First-principles data

Formula	Space group	System	Method	Remark	Computed bandgap [eV]
GaAsP2	-	sheet	HSE06@PBE	-	1.09
RuTeSe	Pmn21	-	GGA-PBE	-	0.39
Ba2PbTiO6	Pmm2	-3.6% uniaxial strain along [100]	PBE0	-	2.24
Al4O5	Cmcm	on the lattice of Fe4O5	HSE	-	1.25
Cu2SbBr	P3m1	at 2 GPa	PBE+D3	-	0.00
Ta5AlSiC3	R3m	-	vdW-DF-C09	-	0.00
InGa2Sb2As	P3m1	at 6 GPa	GW (G0W0@PBE)	-	0.73
WMoSe4	-	sheet, +2% biaxial strain in its plane	GGA-PBEsol	-	1.30
ScBi2FeO6	R3	+1.5% uniaxial strain along [0001], other dimensions held	optB88-vdW	not the ground state	0.80
Sr2HfSnO6	I4/m	on the lattice of Sr2SnRuO6	SCAN	-	5.54
Ga3PAsSb	Cm	-	GW (G0W0@PBE)	-	0.85
InAlAsSb	Pmm2	at 2 GPa	WC	-	0.00